Calculated properties

## Hg4GeS6 (space group Cc, monoclinic)
r²SCAN+rVV10 results
volume: 23.6 Å³/atom

## Au2GaGe3As (space group Fmm2, orthorhombic)
DFT-r2SCAN results
volume: 21.4 Å³/atom

## ordered Mg0.25Hg0.5Cd0.25Te (space group I-42m, tetragonal)
r²SCAN+rVV10 results
volume: 34.4 Å³/atom

## MgZr6Ga (space group Fm-3m)
DFT-r2SCAN results
volume: 21.4 Å³/atom